In experiments on Ti2O3 (R-3c), the shear modulus is 94.5 GPa. With r2SCAN+U, we obtain for titanium(III) oxide (Ti2O3) (space group C2/c) a modulus of rigidity of 72 GPa and a Young's modulus (Y) of 191 GPa. With r²SCAN, we obtain for Rb2CaHgF6 (space group R3) a modulus of rigidity of 10 GPa and a Young's modulus (Y) of 28 GPa.